Calculated properties

Calculations on the recoil ejection of As from the surface of uncovered In₀.₅Ga₀.₅As(110) substrate (outward normal recoil of As (2 As-Ga, 1 As-In surface bonds, depth 0.18 Å below the top atom), cell area 1.46 nm², 0 K) with r2SCAN molecular dynamics (remark: not checked against measurements) yield an estimated outward translational energy of the desorbed As atom after a recoil of 7.593 eV of 0.41 eV and an estimated outward translational energy of the desorbed As atom after a recoil of 8.011 eV of 1.08 eV.